Simulation summary

| crystal | system | method | remark | result |
|---|---|---|---|---|
| reaction MoH2Cp2* → MoH2(cyclo[CCHCHCHCH])(Cp)* + H* on Mo(321) precovered with 10.8 O per nm² | 1.67 nm² surface supercell | harmonic transition-state theory on RPBE//rev-vdW-DF2 | the barrier may be too low, as DFT didn't follow the whole path; the path may rise further; only an estimate, as no saddle converged; may be too fast, as any rise to the separated fragments isn't counted | log10(reaction probability per collision from the gas) at 300 °C, site blocking by the layer ignored -17.6 |
| Si₂Cl₆* → SiCl₂SiCl₃* + Cl* on Si-terminated tetragonal MoSi₂(112) with 6.5 Cl/nm² preadsorbed | 1.24 nm² surface supercell | harmonic transition-state theory on optB88-vdW//rev-vdW-DF2 | the same calculation in rev-vdW-DF2 missed its lab check on clean surfaces' barriers; the saddle has no imaginary mode on a rigid slab; the surface itself rearranges; the layer rearranges into a higher form than its reference, and a lower one may exist; may include a further rebuilding of the surface; the barrier may be too low, as DFT didn't follow the whole path; may be too fast, as any rise to the separated fragments isn't counted | log10(reaction probability per collision from the gas) at 300 °C, site blocking by the layer ignored -14.0 |
| bond cleavage in HCOOH* yielding COOH* and H* on the (211) facet of Ir after preadsorption of 1.6 C5H4Et per nm² | 1.82 nm² surface supercell | harmonic transition-state theory on optB88-vdW//rev-vdW-DF2 | the same calculation in rev-vdW-DF2 missed its lab check on clean surfaces' barriers; any barrier to entering the layer is left out | log10(reaction probability per collision from the gas) at 300 °C, site blocking by the layer ignored 0.0 |
| HCHO* → HCO* + H* on Rh(111) already carrying 3.0 × 10¹⁴ CH₂CHCH₂/cm² | 1.01 nm² surface supercell | harmonic transition-state theory on rev-vdW-DF2 | this method missed its lab check on clean surfaces' barriers; any barrier to entering the layer is left out | log10(reaction probability per collision from the gas) at 300 °C, site blocking by the layer ignored 0.0 |
| reaction Ru(acac)2(CO)2* → Ru(acac)(CO)2* + acac* on Ru(10-15) precovered with 1.2 acac per nm² | 1.69 nm² cell, acac: acetylacetonate | harmonic transition-state theory on RPBE//rev-vdW-DF2 | DFT didn't follow the whole path; may be too fast, as any rise to the separated fragments isn't counted | log10(reaction probability per collision from the gas) at 300 °C, site blocking by the layer ignored -23.7 |
| Al(CH₃)₂Cl* → Al(CH₃)Cl* + CH₃* on the (001) face of θ-CuAl₂, Al-terminated, with 2.2 hfac nm⁻² preadsorbed | 1.83 nm² cell, hfac: hexafluoroacetylacetonate | harmonic transition-state theory on optB88-vdW//rev-vdW-DF2 | the same calculation in rev-vdW-DF2 missed its lab check on clean surfaces' barriers; the layer has a lower arrangement that the search missed; counts from the reactant's rearranged layer; the top may be too high, as its layer is in a higher form than the reactant's; the search may have missed a lower arrangement of the layer; may be too fast, as any rise to the separated fragments isn't counted | log10(reaction probability per collision from the gas) at 300 °C, site blocking by the layer ignored -2.7 |
| reaction Ni(CH2CHCH2)(Cp)* → Ni(CH2CHCH2)* + (Cp)* on Al/Ni-terminated NiAl(110) precovered with 12.8 Al per nm² | 0.94 nm² surface supercell | harmonic transition-state theory on r2SCAN+rVV10//rev-vdW-DF2 | the same calculation in rev-vdW-DF2 missed its lab check on clean surfaces' barriers; the barrier may be far too high, as the path may not begin at the reactant's lowest pose; the saddle has no imaginary mode on a rigid slab; DFT didn't follow the whole path | log10 γ at 300 °C, γ = reaction probability per gas-surface collision 0.0 |
| the reaction Ti(CH3)Cl3* → TiCl3* + CH3* on Si-terminated C54-TiSi2(111) precovered with 3.7 N(CH3)2 per nm² | 1.36 nm² cell | harmonic transition-state theory on rev-vdW-DF2 | this method missed its lab check on clean surfaces' barriers; the barrier may be far too high, as the path may not begin at the reactant's lowest pose; any barrier to entering the layer is left out; may be too fast, as any rise to the separated fragments isn't counted | log10(reaction probability per collision from the gas) at 300 °C, site blocking by the layer ignored -6.7 |